When CoCp2 adsorbed on bare Mo(110) (coverage 0.89 per nm², intact) is calculated with r²SCAN+rVV10 (remark: partly dissociated, with a bond stretched by over 18%), the largest change in C-H bond length on adsorption is 0.043 Å.